Calculated properties

When Sb₁₆Te₃ in R3̄m (+1% biaxial strain in the (0001) plane) is calculated with LDA, the calculated electronic band gap is 0.00 eV.

When ordered MgS₀.₅Te₀.₅ in P3m1 (+2% biaxial strain in the (11-20) plane) is calculated with PBEsol, the minimum optical phonon frequency ω_min at the Γ point (imaginary modes negative) is 59.57 cm⁻¹.